Calculated properties

When Heusler GaMnCo2 ((001) plane strained biaxially by +3.6%) is calculated with optB88-vdW+SOC, the density of states within about 0.2 eV of the Fermi energy is 0.677 states/eV per atom, the maximum site-projected spin moment is 2.644 μ_B and the largest single-atom μ_orb (magnitude) is 0.019 μ_B. When unstrained GaMnCo2 (L21, Fm-3m) is measured, the ordered moment is 3 μB (for Mn). When RuCoNi2Si8 in R-3m (at 6 GPa) is calculated with r²SCAN, the volume change is -3.005 %. We ran GGA-PBEsol on Rh2CrCa in P4/mmm, no. 123 (under 6 GPa) and found that its computed Eg is 0.0 eV. When Y2S2Se in C2, no. 5 is calculated with GGA-PBEsol, the effective mass of electrons is 0.43 m_0.